Calculated properties

| crystal | space group | system | functional | remark | result | expt. |
|---|---|---|---|---|---|---|
| Pt2SSe3 | P3m1 | neutral S vacancy, 24-atom cell | optB88-vdW | - | density of electronic states g(E) within roughly 0.4 eV on either side of the Fermi level 0.311 states/eV per atom | - |
| ZrSiC2(11-20) | No. 160 | slab thickness = 6.6 Å | optB88-vdW | - | ionization energy 3.57 eV | - |
| Y2HfGeO7(0 1 0) | No. 8 | slab thickness = 13.9 Å | GGA-PBEsol | - | ionization energy 5.68 eV | - |
| molysite (iron trichloride) | - | nanosheet, 2 layers thick | HSE | not the ground state | largest atomic spin magnetic moment 4.122 μ_B | - |
| WMoVS6 | No. 8 | - | r²SCAN+D3(BJ) | - | formation energy -1.03 eV/atom | - |
| rock salt silver monochloride(1 1 0) | No. 225 | slab thickness = 21.2 Å | HSE | - | calculated smallest valence-to-conduction band gap at the same k-point 2.507 eV | bulk AgCl (Fm-3m): smallest direct gap = 5.15 eV |
| PtCuAl4 | I422 | - | GGA-PBEsol | - | density of electronic states g(E) within roughly 0.4 eV on either side of the Fermi level 0.379 states/eV per atom | - |
| NbTaC2(1 1 0) | No. 123 | slab thickness = 11.1 Å | GGA-PBE | - | density of electronic states g(E) within roughly 0.2 eV on either side of the Fermi level 0.353 states/eV per atom | - |
| WP | P-6m2 | (11-20) surface, 4.8 Å film | GGA-PBEsol | - | E_vac − E_F 4.54 eV | - |
| MgCd2Zn3O6 | No. 157 | - | MACE-MPA-0 (machine-learned potential) | - | formation energy -1.61 eV/atom | - |
| Al2CS | No. 160 | substitutional Cl on the S site (Cl_S), 1 out of 7 | HSE | - | calculated maximum bandgap in the neighbourhood of the Fermi energy 1.505 eV; calculated energy gap between occupied and unoccupied states 0.000 eV | - |
| zinc blende cadmium(II) telluride(1 1 0) | - | slab thickness = 11.7 Å | HSE06@PBE | - | calculated smallest valence-to-conduction band gap at the same k-point 1.867 eV | bulk CdTe (cubic, F-43m): band gap = 1.45 eV |
| Ti4PdPt3Si4 | No. 215 | - | PET-OMAD-S (machine-learned potential) | - | cell volume per atom 16.5 Å3/atom | - |
| BaS2 | C2/c | - | GGA-PBE | - | nearest-neighbor distance averaged over S atoms 2.122 Å | - |
| SrMgSeTe | No. 160 | neutral Mg vacancy (V_Mg), 28-atom supercell | GGA-PBE | - | mean outward relaxation of the nearest neighbours around the defect 0.169 Å; largest host-atom relaxation distance 0.241 Å | - |
| Si2CGe | No. 156 | - | RPBE | - | density of electronic states g(E) within roughly 0.2 eV on either side of the Fermi level 0.163 states/eV per atom | - |
| Al2NP | No. 156 | - | SevenNet-0 (machine-learned potential) | - | formation energy -0.73 eV/atom | - |
| AgCu2 | P-3m1 | (11-20) surface, 6.7 Å film | GGA-PBEsol | - | density of electronic states g(E) within roughly 0.2 eV on either side of the Fermi level 0.303 states/eV per atom | - |
| Ga3Al2As5(11-20) | No. 160 | slab thickness = 8.1 Å | GGA-PBE | - | surface energy per unit area 0.61 J m-2 | - |
| tin(II) oxide | No. 31 | nanosheet, 1-layer-thick film | HSE | - | calculated smallest valence-to-conduction band gap at the same k-point 3.679 eV | bulk SnO (P4/nmm): smallest direct gap = 2.27 eV |
| WMoSe3Te | P3m1 | neutral W vacancy, 24-atom cell | revPBE | - | total spin magnetic moment of the cell 0.000 μ_B; largest atomic spin magnetic moment 0.000 μ_B | - |
| 1T-platinum(IV) selenide | - | - | PBE+D3(BJ) | - | formation energy -0.37 eV/atom | - |
| Cu2Cd Laves phase | No. 194 | - | PBE+D4 | - | density of electronic states g(E) within roughly 0.4 eV on either side of the Fermi level 0.354 states/eV per atom | - |
| Ga3Al3P5As | No. 156 | substitutional Si on the P site (Si_P) (site 1 of 5), with 20% silicon | r²SCAN | - | calculated energy gap between occupied and unoccupied states 0.000 eV | - |
| SnSi3Ge4 | No. 156 | neutral Si vacancy (V_Si) (site 1 of 6), 48-atom supercell, elemental reference states | PET-OMat-S (machine-learned potential) | - | E_form 2.48 eV | - |
| Pb3Sn2Se2Te3 | No. 44 | - | GGA-PBEsol | - | formation energy -0.39 eV/atom | - |
| NbW2S6 | - | Bi substituting for S (next to 1 Nb and 2 W) in a sheet, 1 in 30 | PET-MAD-S 1.6 (machine-learned potential) | - | substitution energy E_sub 2.24 eV | - |
| In2Ga2PAs3 | R3m | neutral Ga vacancy (next to 3 As and 1 P), 32-atom cell | GGA-PBEsol | - | mean outward relaxation of the nearest neighbours around the defect -0.195 Å; largest host-atom relaxation distance 0.452 Å | - |
| Hg2SSe | P63mc | - | PET-MAD-S 1.6 (machine-learned potential) | - | C44 11.66 GPa; polycrystalline Poisson's ratio ν (Hill average) 0.376; v_L (polycrystal) 2.982 km s⁻¹; v_t (polycrystal) 1.330 km s⁻¹; θ_D from the mean sound velocity 147.2 K | - |
| Al4PAsSb2(11-20) | No. 160 | slab thickness = 8.4 Å | GGA-PBE | - | ionization energy 5.07 eV | - |
| graphite (carbon) | No. 194 | Li at a substitutional site (Li_C) (site 1 of 2), with 3.57% lithium | r²SCAN+rVV10 | doubtful: the cell's symmetry or starting geometry may have kept it from a lower structure | total spin magnetic moment of the cell 3 μ_B; largest atomic spin magnetic moment 0.481 μ_B | - |
| AlGa5Se3S3 | - | sheet | PBE+D3 | - | mixing enthalpy ΔH_mix with respect to Ga2SeS and Al2SeS in the same 2D structure -4.567 meV/atom | - |